DFT results

## Mg4AgPt3Sb4 (space group P-43m)
PBEsol results
isotropic shear modulus μ (Hill approximation): 36.11 GPa
E$_{Hill}$: 95.54 GPa
highest Gamma-point phonon wavenumber of the calculated cell: 249.6 1/cm
ν (Hill average): 0.323
isotropic aggregate V$_{P}$: 4.056 km/s
polycrystalline transverse sound velocity: 2.074 km/s

## Sn$_{6}$SiO$_{8}$ (space group F-43m)
PBEsol results
isotropic shear modulus μ (Hill approximation): 21.29 GPa
E$_{Hill}$: 54.70 GPa
c$_{11}$: 61.46 GPa
c$_{12}$: 32.79 GPa
c$_{44}$: 27.75 GPa